LiSm2CuO2Se2 in P-4m2 | r2SCAN | K0: 80 GPa